Relaxed structures from a DFT study of N on O's site near the interface of amorphous HfO2 on amorphous InGaZn4O7

They can include metastable forms and reference structures, such as a clean host or a free molecule. Learned potentials proposed many of the starting structures, and made any amorphous part.

A periodic cell (Ga11Hf40In11NO156Zn44, charge +1), relaxed in r2SCAN:
263
Lattice="11 0 0 0 11 0 0 0 26.5684" pbc="T T T"
O 4.48 8.587 0.066
Zn 10.125 0.574 0.193
O 2.999 6.428 0.636
O 10.967 7.214 0.552
O 9.646 9.694 0.627
In 1.48 2.575 0.869
O 6.803 8.941 0.946
Zn 7.407 7.087 1.102
O 2.081 9.963 1.06
O 6.197 5.57 1.304
Zn 5.87 1.829 1.446
Zn 2.975 8.335 1.43
O 1.283 4.532 1.482
O 5.27 10.966 1.585
In 7.922 10.507 1.702
O 10.708 1.731 1.869
Zn 4.432 5.94 1.991
Zn 3.357 0.054 2.083
Zn 10.191 8.086 2.132
O 7.739 1.477 2.363
O 2.575 1.817 2.479
O 5.293 3.315 2.532
Zn 5.558 9.093 2.546
O 8.831 4.199 2.661
Zn 6.86 4.387 2.727
O 8.48 7.341 2.75
Ga 9.238 2.444 2.767
O 4.248 7.766 2.866
Zn 1.456 5.198 3.241
Zn 0.905 1.84 3.643
O 3.433 5.414 3.632
O 7.032 9.944 3.632
O 0.11 6.519 3.654
In 3.683 3.196 3.76
O 10.283 9.209 3.864
O 3.957 10.586 3.961
In 9.031 5.772 4.097
Zn 5.75 0.257 4.354
O 1.672 3.516 4.418
O 9.962 1.904 4.47
O 2.189 8.37 4.533
Zn 8.242 8.756 4.54
O 7.072 4.913 4.629
Ga 3.599 7.038 4.621
Ga 0.403 7.969 4.748
Zn 10.158 10.966 4.702
O 5.024 2.077 5.014
O 1.254 0.316 5.068
Ga 2.724 10.049 5.149
Zn 6.361 3.384 5.481
O 8.272 7.216 5.672
O 5.042 7.397 5.705
O 10.032 4.983 5.841
Zn 1.028 4.71 5.899
Zn 9.557 3.092 6.086
Zn 6.517 6.162 6.108
O 8.896 10.387 6.069
O 2.377 6.111 6.25
O 6.003 10.859 6.358
Ga 1.178 1.379 6.616
O 0.087 7.959 6.552
O 7.771 2.425 6.703
Zn 5.359 9.001 6.734
Zn 4.677 1.319 6.76
Ga 7.689 0.507 6.911
O 0.454 3.022 6.913
O 5.337 4.509 6.878
O 3.291 9.512 6.859
In 9.467 6.586 7.321
O 2.848 1.149 7.374
Zn 10.219 9.586 7.367
Zn 3.699 5.311 7.478
Zn 1.984 7.68 7.541
O 0.079 0.34 7.682
O 7.62 5.54 7.959
O 6.349 8.356 8.334
In 6.576 3.667 8.417
Ga 2.667 10.48 8.446
O 5.231 2.027 8.495
O 7.706 0.28 8.727
Zn 0.643 3.9 8.71
O 10.686 5.585 8.726
O 9.408 8.406 8.738
O 3.483 6.916 8.837
O 1.443 9.121 8.804
O 2.606 4.162 8.877
Zn 3.317 2.373 9.204
Ga 0.237 0.945 9.426
Zn 4.638 8.369 9.435
Zn 5.754 0.55 9.609
In 6.742 6.471 9.603
O 4.197 10.264 9.575
O 2.043 0.791 9.812
O 10.686 2.617 9.817
In 7.718 9.358 9.786
O 5.347 4.906 10.023
In 10.955 8.957 10.305
Zn 8.278 1.365 10.416
O 7.373 3.131 10.4
In 3.289 5.523 10.442
O 10.106 10.895 10.374
Ga 10.29 5.927 10.465
O 6.055 8.009 10.846
O 8.436 6.132 10.876
O 4.073 2.107 11.035
O 0.555 7.122 11.057
O 6.911 10.995 11.083
Zn 5.576 3.364 11.357
O 8.944 8.879 11.496
In 3.331 10.995 11.515
Zn 8.421 4.277 11.635
O 10.422 4.565 11.727
Zn 10.782 2.639 11.776
O 1.587 9.808 11.915
O 2.292 4.597 12.075
O 3.715 6.897 12.094
Zn 2.07 7.967 12.166
Zn 9.424 10.639 12.242
O 9.09 1.613 12.286
Zn 2.751 2.673 12.407
Zn 8.298 7.398 12.543
Ga 5.174 7.957 12.559
O 4.71 9.745 12.578
Zn 6.383 10.78 12.933
O 1.02 1.831 12.992
Zn 0.578 5.452 13.069
O 5.148 4.016 13.161
O 6.544 7.041 13.422
O 3.716 0.95 13.455
O 8.183 4.114 13.565
Zn 3.497 5.134 13.596
Zn 1.047 10.879 13.694
O 6.545 1.615 13.778
O 1.387 7.131 13.768
Ga 8.273 2.279 13.854
O 9.545 6.679 13.877
O 10.206 9.992 13.886
Zn 6.481 5.097 13.975
Zn 10.744 8.139 14.312
O 7.147 9.602 14.301
O 2.961 3.217 14.412
O 10.944 4.283 14.646
Zn 4.079 10.273 14.598
Hf 4.815 2.233 14.677
O 4.516 8.231 14.739
O 2.18 9.746 14.885
Hf 1.145 2.704 15.001
O 9.306 1.532 15.182
Hf 9.282 5.271 15.33
O 3.117 5.769 15.418
Hf 2.577 7.727 15.409
Hf 8.731 10.337 15.381
Hf 6.492 7.853 15.545
O 7.258 5.905 15.613
O 0.981 0.88 15.652
O 4.767 0.69 16.028
O 5.127 3.772 16.029
O 0.637 7.961 16.143
O 8.457 8.354 16.121
O 8.21 3.775 16.242
O 7.527 0.469 16.566
O 10.234 10.012 16.646
O 1.856 3.301 16.835
Hf 1.305 10.271 16.875
O 5.367 6.562 17.028
Hf 3.407 4.627 17.08
O 9.815 6.024 17.122
O 5.862 9.091 17.063
Hf 8.741 2.075 17.212
O 2.886 8.756 17.191
Hf 6.607 4.722 17.371
Hf 10.088 8.029 17.448
Hf 5.825 0.057 17.689
O 10.269 3.51 18.084
O 1.944 0.642 18.166
Hf 4.437 7.907 18.215
O 10.151 1.034 18.309
O 7.249 2.847 18.33
O 2.963 6.189 18.303
Hf 0.92 2.281 18.542
O 4.892 4.262 18.492
O 0.355 9.353 18.646
O 7.688 5.817 18.755
O 8.766 8.648 18.925
O 7.474 0.243 19.027
O 4.633 9.885 19
O 5.093 1.475 19.232
Hf 9.572 5.095 19.188
O 2.318 3.766 19.259
O 0.292 6.793 19.342
Hf 9.365 10.591 19.551
O 5.628 7.41 19.836
Hf 4.209 3.22 20.075
Hf 1.868 5.649 20.068
Hf 7.202 1.96 20.295
Hf 7.654 7.652 20.27
O 8.63 3.626 20.393
Hf 1.07 8.732 20.378
O 0.624 1.997 20.552
O 2.788 7.551 20.553
Hf 4.34 10.945 20.625
O 10.926 4.639 20.776
O 8.975 1.097 20.854
O 9.001 6.4 20.927
O 2.391 10.218 20.997
O 10.881 10.325 21.026
O 5.916 3.395 21.119
O 3.342 1.673 21.19
O 3.58 4.972 21.216
O 8.343 9.507 21.284
O 6.149 0.507 21.445
Hf 9.983 2.72 21.59
Hf 4.694 7.363 21.682
O 4.76 9.412 21.929
Hf 1.609 0.842 21.966
O 0.021 7.947 22.059
O 6.741 7.948 22.151
O 1.415 5.888 22.34
Hf 10.233 5.847 22.434
O 5.757 5.868 22.63
O 7.899 2.525 22.709
Hf 6.649 10.01 22.7
Hf 9.881 9.883 22.786
O 1.794 3.11 22.944
O 10.829 1.193 22.99
Hf 6.571 4.072 22.956
Hf 2.952 4.627 23.142
O 10.318 3.891 23.267
O 8.311 5.492 23.397
O 3.546 7.285 23.36
O 1.115 9.74 23.481
O 4.669 3.492 23.634
Hf 1.475 7.605 23.59
O 8.32 10.907 23.56
O 8.852 8.306 23.791
O 2.457 0.819 23.907
Hf 7.144 7.067 24.081
O 5.803 0.601 24.245
Hf 0.567 2.471 24.523
O 10.922 6.639 24.524
O 6.149 8.898 24.496
Hf 7.732 1.511 24.649
N 0.083 9.615 24.578
Hf 4.091 1.889 24.843
O 2.413 5.675 24.829
Zn 9.172 4.245 24.941
O 7.3 3.597 24.986
O 5.662 6.081 25.219
O 9.576 1.881 25.339
O 2.23 8.326 25.333
Hf 3.957 7.107 25.465
O 2.438 2.953 25.564
Hf 9.841 8.169 25.626
Hf 2.014 10.372 25.564
O 10.979 4.092 25.775
O 3.858 0.135 25.92
O 8.261 6.953 25.892
O 0.89 0.994 26.084
Hf 5.675 10.164 26.081
O 7.368 0.379 26.347
O 5.2 2.616 26.346
Zn 5.985 4.402 26.275
Hf 1.081 5.69 26.423

A periodic cell (Ga11Hf40In11NO156Zn44, charge +4, net moment 1 μB), relaxed in r2SCAN:
263
Lattice="11 0 0 0 11 0 0 0 26.5684" pbc="T T T"
O 3.229 6.541 0.35
O 0.188 7.008 0.555
O 6.637 8.809 0.828
O 9.807 9.447 0.812
In 1.67 2.494 0.972
Zn 7.421 7.034 1.136
Zn 0.118 10.837 1.199
Zn 2.956 8.319 1.344
O 1.984 10.023 1.27
Zn 6.061 1.729 1.405
O 6.26 5.509 1.36
O 1.583 4.5 1.472
In 7.97 10.333 1.602
O 5.373 10.87 1.647
Zn 4.479 5.977 1.899
O 10.968 1.589 2.079
Zn 10.294 7.793 2.202
Zn 3.505 0.051 2.254
O 7.912 1.307 2.3
O 5.384 3.193 2.412
O 2.723 1.778 2.595
O 8.928 4.046 2.684
Zn 6.945 4.26 2.722
O 8.534 7.205 2.721
O 4.209 7.776 2.722
Zn 5.6 9.027 2.694
Ga 9.352 2.293 2.822
Zn 1.538 5.157 3.267
O 3.547 5.397 3.556
O 0.18 6.48 3.624
O 7.141 9.841 3.582
Zn 1.05 1.839 3.816
In 3.848 3.215 3.767
O 10.362 9.152 3.865
O 4.11 10.459 4.039
In 9.068 5.669 4.114
Zn 5.903 0.214 4.365
O 1.809 3.534 4.438
O 10.038 1.829 4.547
O 2.255 8.324 4.519
O 7.116 4.837 4.6
Ga 3.62 6.959 4.65
Zn 8.346 8.745 4.625
Ga 0.474 7.922 4.763
Zn 10.259 10.895 4.758
O 5.143 2.028 4.987
O 1.348 0.246 5.113
Ga 2.812 9.975 5.194
Zn 6.485 3.314 5.526
O 5.149 7.393 5.566
O 8.34 7.14 5.651
O 10.116 4.928 5.834
Zn 1.109 4.668 5.935
Zn 9.641 3.04 6.139
Zn 6.56 6.109 6.077
O 8.958 10.288 6.076
O 2.486 6.078 6.19
O 6.094 10.812 6.343
O 0.162 7.885 6.561
Ga 1.241 1.317 6.671
Zn 4.755 1.271 6.741
O 7.855 2.363 6.725
Zn 5.431 8.946 6.697
O 5.39 4.465 6.847
Ga 7.778 0.445 6.923
O 0.547 2.982 6.925
O 3.36 9.409 6.889
In 9.515 6.529 7.321
O 2.927 1.064 7.36
Zn 10.323 9.526 7.403
Zn 3.753 5.247 7.479
Zn 2.047 7.65 7.55
O 0.064 0.339 7.696
O 7.664 5.482 7.925
O 6.394 8.297 8.294
In 6.611 3.627 8.423
O 5.274 1.982 8.488
Ga 2.725 10.427 8.457
O 7.759 0.228 8.734
Zn 0.692 3.845 8.741
O 10.719 5.515 8.72
O 9.441 8.354 8.735
O 2.657 4.123 8.846
O 3.509 6.877 8.811
O 1.435 9.117 8.776
Zn 3.364 2.333 9.191
Zn 4.683 8.329 9.385
Ga 0.275 0.904 9.456
Zn 5.82 0.5 9.586
In 6.778 6.43 9.555
O 4.255 10.222 9.564
O 2.091 0.756 9.792
In 7.751 9.312 9.78
O 10.765 2.581 9.879
O 5.376 4.875 9.988
In 10.954 8.921 10.304
Zn 8.319 1.333 10.422
O 7.393 3.089 10.397
In 3.317 5.475 10.417
O 10.145 10.867 10.415
Ga 10.315 5.874 10.453
O 8.456 6.097 10.844
O 6.107 7.981 10.802
O 4.057 2.114 11.047
O 0.589 7.081 11.008
O 6.958 10.962 11.088
Zn 5.594 3.333 11.34
In 3.396 0.005 11.485
O 8.972 8.85 11.503
Zn 8.434 4.247 11.618
O 10.431 4.538 11.747
Zn 10.802 2.611 11.842
O 1.645 9.792 11.876
O 2.281 4.585 12.053
O 3.747 6.878 12.056
Zn 2.104 7.933 12.069
O 9.104 1.597 12.299
Zn 9.374 10.611 12.268
Zn 2.737 2.663 12.448
Zn 8.271 7.355 12.489
Ga 5.192 7.976 12.477
O 4.74 9.753 12.533
Zn 6.394 10.783 12.939
Zn 0.588 5.491 13.048
O 0.995 1.775 13.145
O 5.135 4.024 13.12
O 6.516 7.086 13.417
O 3.725 0.959 13.454
O 8.158 4.106 13.547
Zn 3.506 5.17 13.527
Zn 1.044 10.795 13.519
O 1.359 7.228 13.7
O 6.525 1.622 13.754
Ga 8.252 2.264 13.841
O 9.536 6.661 13.807
O 10.211 10.018 13.932
Zn 6.44 5.114 13.964
Zn 10.674 8.136 14.288
O 2.95 3.236 14.423
O 7.16 9.661 14.354
O 10.974 4.304 14.648
Zn 4.06 10.347 14.623
Hf 4.817 2.282 14.653
O 4.476 8.376 14.754
O 2.072 10.003 14.991
Hf 1.125 2.745 15.072
O 9.25 1.507 15.186
Hf 9.234 5.251 15.233
O 3.119 5.91 15.299
Hf 2.537 7.849 15.319
Hf 6.506 7.908 15.513
Hf 8.762 10.336 15.456
O 7.235 5.941 15.574
O 5.16 3.865 15.94
O 4.782 0.768 16.048
O 0.587 7.968 16.084
O 8.47 8.351 16.126
O 8.162 3.77 16.196
O 0.761 1.26 16.338
O 7.597 0.423 16.735
O 1.949 3.473 16.831
O 10.211 10.028 16.831
Hf 3.466 4.798 16.945
O 9.684 5.981 17.029
O 5.307 6.578 16.97
Hf 1.286 10.308 16.983
O 2.889 8.784 17.126
O 5.882 9.11 17.081
Hf 8.766 2.131 17.213
Hf 6.611 4.748 17.317
Hf 10.128 7.935 17.474
Hf 5.805 0.085 17.685
O 10.274 3.485 18.025
Hf 4.423 7.952 18.153
O 2.929 6.238 18.303
O 2.014 0.514 18.427
Hf 0.974 2.225 18.365
O 7.273 2.884 18.354
O 4.879 4.324 18.393
O 10.041 1.066 18.489
O 0.576 9.098 18.583
O 7.618 5.874 18.738
O 0.106 6.534 19.049
O 8.759 8.628 18.99
O 4.577 9.924 18.97
Hf 9.539 5.087 19.07
O 7.301 0.28 19.215
O 5.044 1.549 19.215
O 2.237 3.725 19.273
Hf 9.161 10.606 19.498
Hf 1.759 5.629 19.945
O 5.487 7.397 19.873
Hf 4.186 3.325 19.958
Hf 7.537 7.587 20.247
Hf 7.126 2.036 20.404
O 8.617 3.55 20.442
Hf 1.105 8.931 20.413
Hf 4.264 0.062 20.541
O 0.653 1.972 20.547
O 2.652 7.552 20.645
O 10.878 4.614 20.701
O 8.925 6.361 20.839
O 10.639 10.226 20.91
O 8.886 1.012 21.108
O 5.894 3.646 21.052
O 3.505 4.96 21.1
O 2.331 10.388 21.137
O 3.4 1.843 21.247
O 8.053 9.525 21.406
O 5.962 0.654 21.546
Hf 10.051 2.697 21.51
Hf 4.508 7.458 21.687
O 0.104 7.719 21.781
O 4.75 9.464 21.757
Hf 1.722 1.106 22.045
O 6.61 7.683 22.226
O 1.425 5.707 22.285
Hf 10.145 5.791 22.305
Hf 9.507 10.31 22.612
O 7.514 2.56 22.79
Hf 6.39 10.111 22.763
Hf 6.539 4.215 22.937
O 10.825 1.166 23.023
Hf 3.034 4.596 23.022
O 1.816 2.971 23.143
O 4.729 6.001 23.122
O 10.215 3.899 23.179
O 8.129 5.66 23.225
Hf 1.418 7.441 23.319
O 3.296 8.087 23.413
O 0.499 9.58 23.386
O 8.031 0.114 23.614
O 4.715 3.467 23.646
O 2.612 0.579 24.015
O 8.931 8.632 24.007
Hf 7.344 7.28 24.201
O 5.569 0.457 24.338
O 10.821 6.671 24.335
O 5.98 8.835 24.515
O 2.485 5.902 24.61
Hf 0.41 2.41 24.671
N 0.361 9.678 24.683
Hf 7.543 1.701 24.822
Hf 4.109 1.964 24.873
O 7.38 3.872 24.942
Zn 9.241 4.271 24.957
Hf 4.175 7.161 25.067
O 9.447 2.104 25.195
O 1.228 8.704 25.261
O 5.911 6.273 25.355
O 2.509 3.022 25.68
O 0.056 4.154 25.721
Hf 9.993 8.042 25.735
Hf 2.349 10.502 25.733
O 8.451 6.903 25.976
O 5.67 2.509 26.127
O 3.839 8.979 26.065
Hf 5.599 10.219 26.138
O 0.902 0.946 26.179
O 7.349 0.273 26.325
Zn 6.148 4.463 26.315
O 3.873 0.549 26.364
Hf 1.34 5.568 26.398

A periodic cell (Ga11Hf40In11NO156Zn44, charge +3, net moment 2 μB), relaxed in r2SCAN:
263
Lattice="11 0 0 0 11 0 0 0 26.5684" pbc="T T T"
O 3.192 6.486 0.441
O 0.26 6.623 0.752
O 6.6 8.779 0.801
In 1.809 2.125 0.902
O 9.847 9.25 0.934
Zn 7.41 6.992 1.032
O 1.968 9.976 1.191
Zn 0.143 10.678 1.16
Zn 2.884 8.288 1.271
Zn 6.075 1.654 1.381
O 6.282 5.454 1.428
In 7.965 10.252 1.518
O 1.737 4.149 1.559
O 5.292 10.836 1.55
Zn 4.521 5.99 1.947
O 0.002 1.443 2.017
Zn 3.459 10.871 2.225
O 7.944 1.211 2.252
Zn 10.286 7.733 2.348
O 5.423 3.1 2.432
O 2.756 1.626 2.64
Zn 5.595 8.981 2.629
O 8.949 3.942 2.713
Zn 6.975 4.177 2.737
O 8.521 7.066 2.655
O 4.16 7.776 2.705
Ga 9.391 2.189 2.768
Zn 1.537 5.052 3.244
O 3.546 5.355 3.564
O 7.125 9.793 3.552
In 3.845 3.148 3.731
O 0.207 6.393 3.683
Zn 1.064 1.774 3.781
O 10.351 9.056 3.955
O 4.115 10.391 4.037
In 9.053 5.605 4.114
Zn 5.89 0.157 4.362
O 10.072 1.759 4.511
O 1.829 3.451 4.46
O 7.112 4.783 4.615
Ga 3.605 6.918 4.65
O 2.248 8.283 4.554
Zn 8.305 8.752 4.684
Ga 0.489 7.835 4.83
Zn 10.277 10.832 4.784
O 5.132 1.979 4.993
O 1.355 0.194 5.122
Ga 2.82 9.935 5.204
Zn 6.465 3.265 5.535
O 8.329 7.105 5.644
O 5.131 7.354 5.573
O 10.098 4.885 5.845
Zn 1.102 4.624 5.92
Zn 9.639 2.985 6.107
Zn 6.546 6.071 6.068
O 8.947 10.251 6.096
O 2.466 6.04 6.196
O 6.087 10.77 6.343
O 0.16 7.834 6.619
Zn 4.749 1.23 6.746
Ga 1.244 1.296 6.655
O 7.857 2.322 6.707
Zn 5.41 8.908 6.704
Ga 7.763 0.416 6.934
O 0.538 2.952 6.92
O 5.379 4.444 6.855
O 3.353 9.393 6.914
In 9.494 6.499 7.33
O 2.92 1.049 7.374
Zn 10.327 9.495 7.444
Zn 3.735 5.22 7.484
Zn 2.028 7.623 7.588
O 0.058 0.318 7.678
O 7.65 5.467 7.942
O 6.378 8.285 8.305
In 6.589 3.621 8.438
O 5.265 1.967 8.483
Ga 2.702 10.421 8.474
O 7.729 0.218 8.744
Zn 0.673 3.848 8.726
O 10.728 5.533 8.731
O 3.496 6.875 8.815
O 9.43 8.334 8.766
O 1.409 9.116 8.793
O 2.641 4.117 8.861
Zn 3.351 2.324 9.191
Ga 0.243 0.909 9.433
Zn 4.665 8.334 9.399
Zn 5.773 0.506 9.627
In 6.765 6.434 9.566
O 4.215 10.218 9.601
O 2.055 0.763 9.8
O 10.69 2.583 9.813
In 7.745 9.313 9.793
O 5.358 4.881 10.002
Zn 8.29 1.335 10.425
O 7.374 3.096 10.407
In 3.298 5.497 10.433
In 10.965 8.94 10.363
O 10.109 10.878 10.395
Ga 10.302 5.906 10.457
O 6.085 7.988 10.809
O 8.443 6.117 10.856
O 4.078 2.088 11.035
O 0.572 7.089 11.07
O 6.928 10.966 11.1
Zn 5.582 3.343 11.365
O 8.961 8.865 11.514
In 3.322 10.988 11.525
Zn 8.421 4.264 11.621
O 10.414 4.548 11.725
Zn 10.767 2.624 11.771
O 1.576 9.787 11.915
O 2.277 4.599 12.051
O 3.724 6.888 12.078
Zn 2.083 7.952 12.186
O 9.078 1.613 12.306
Zn 9.384 10.636 12.261
Zn 2.744 2.681 12.383
Zn 8.279 7.379 12.521
Ga 5.183 7.965 12.487
O 4.697 9.733 12.568
Zn 6.349 10.805 12.94
O 1.022 1.81 12.969
O 5.124 4.031 13.148
Zn 0.557 5.479 13.055
O 6.52 7.091 13.416
O 3.718 0.942 13.467
O 8.146 4.132 13.549
Zn 3.471 5.157 13.573
Zn 1.022 10.87 13.673
O 6.516 1.642 13.773
O 9.534 6.685 13.847
O 1.371 7.151 13.791
Ga 8.245 2.296 13.86
Zn 6.437 5.136 13.949
O 10.177 10.013 13.918
Zn 10.71 8.151 14.305
O 7.104 9.664 14.334
O 2.934 3.23 14.383
O 10.914 4.287 14.619
Zn 4.053 10.285 14.606
Hf 4.788 2.268 14.668
O 4.471 8.283 14.802
O 2.143 9.77 14.891
Hf 1.106 2.704 14.952
O 9.268 1.571 15.207
Hf 9.227 5.259 15.262
O 3.103 5.8 15.391
Hf 2.552 7.755 15.44
Hf 8.705 10.389 15.397
Hf 6.465 7.909 15.537
O 7.21 5.944 15.578
O 0.916 0.902 15.655
O 5.089 3.817 16.027
O 4.728 0.753 16.058
O 0.583 8.044 16.149
O 8.428 8.391 16.11
O 8.134 3.796 16.224
O 7.494 0.526 16.598
O 10.146 10.079 16.739
O 1.83 3.305 16.784
Hf 1.246 10.29 16.849
Hf 3.364 4.648 17.036
O 9.708 6.04 17.047
O 5.378 6.661 17.044
O 5.853 9.173 17.08
O 2.858 8.827 17.214
Hf 8.682 2.145 17.255
Hf 6.573 4.811 17.348
Hf 10.039 8.035 17.449
Hf 5.796 0.138 17.67
O 10.248 3.555 18.06
O 1.905 0.649 18.158
O 2.919 6.274 18.218
Hf 4.429 8.007 18.209
O 10.13 1.123 18.358
O 7.266 3.02 18.408
Hf 0.928 2.321 18.477
O 4.861 4.379 18.454
O 0.331 9.328 18.629
O 7.644 5.951 18.756
O 8.685 8.741 18.927
O 4.661 9.975 19.035
O 7.494 0.469 19.063
Hf 9.566 5.179 19.087
O 0.162 6.698 19.1
O 5.08 1.6 19.239
O 2.319 3.859 19.152
Hf 9.302 10.667 19.489
Hf 1.821 5.768 19.916
O 5.502 7.449 19.919
Hf 4.185 3.347 20.02
Hf 7.577 7.658 20.217
Hf 7.209 2.114 20.401
Hf 1.123 8.964 20.354
O 0.741 2.086 20.526
O 8.656 3.684 20.475
O 2.734 7.648 20.496
Hf 4.367 0.122 20.606
O 10.97 4.701 20.682
O 8.999 6.48 20.821
O 10.908 10.564 20.89
O 9.002 1.158 21.033
O 5.896 3.683 21.044
O 2.438 10.386 20.951
O 3.366 1.833 21.247
O 3.473 5.02 21.179
O 8.312 9.653 21.324
O 6.151 0.613 21.468
Hf 10.145 2.845 21.49
Hf 4.545 7.598 21.744
O 10.98 8.081 21.82
O 4.765 9.565 21.919
Hf 1.661 0.93 22.018
O 6.694 7.926 22.158
Hf 10.19 5.902 22.309
O 1.349 6.006 22.321
Hf 9.82 10.485 22.589
Hf 6.635 10.07 22.692
O 7.443 2.575 22.8
Hf 6.445 4.233 22.933
O 10.775 1.327 22.984
Hf 2.775 4.61 23.019
O 1.634 3.039 23.054
O 7.993 5.678 23.143
O 10.142 4.027 23.173
O 5.13 6.24 23.222
O 3.197 7.979 23.398
O 0.858 9.99 23.392
Hf 1.196 7.891 23.45
O 8.169 0.166 23.566
O 4.544 3.603 23.638
O 8.716 8.627 23.715
O 2.73 0.689 23.823
O 10.634 6.762 24.213
Hf 7.032 7.115 24.216
O 5.592 0.552 24.308
O 6.106 8.934 24.498
N 9.355 9.237 24.614
Hf 0.301 2.514 24.675
O 2.513 5.729 24.708
Hf 7.522 1.709 24.775
Hf 4.098 1.948 24.816
Zn 9.118 4.436 24.928
O 7.272 3.913 24.95
Hf 4.005 7.101 25.125
O 9.39 2.184 25.209
Hf 2.123 10.371 25.324
O 1.115 8.523 25.444
O 5.759 6.333 25.611
O 2.329 3.057 25.662
O 10.937 4.271 25.686
O 8.421 6.881 25.822
O 3.785 8.965 25.943
O 0.803 0.801 25.963
Hf 10.26 7.717 26.018
Hf 5.498 10.247 26.06
O 3.647 0.505 26.206
O 5.566 2.506 26.156
O 7.295 0.273 26.296
Zn 6.062 4.415 26.39
Hf 1.513 5.222 26.507
